First-principles data

rev-vdW-DF2 run on MoOCl2* on O-precovered Mo(110), 6.2 O nm⁻², lateral cell area: 1.12 nm² (remark: the layer rearranges into a higher form than its reference, and a lower one may exist; an adsorbed state may be short-lived) finished: shortest bond from adsorbate Mo to surface Mo = 2.43 angstrom, d(Cl_ads–Mo_surf), shortest = 2.53 angstrom, d(O_ads–Mo_surf), shortest = 2.11 angstrom, r_max(Mo–Cl), adsorbate-internal bonds = 2.73 angstrom, intra-adsorbate Mo–O bond length = 1.92 angstrom